interstitial C at the asymmetric 61.9° grain boundary (1 -5 5)/(-7 -1 1) (Σ17) in bcc Mo, site ranked 2 of 64 from the most stable by a learned potential, 0.71 solute atoms per nm² by RPBE (remark: not checked against measurements) => segregation energy, E_seg = E(segregated) − E(most stable site in bulk Mo) -1.81 eV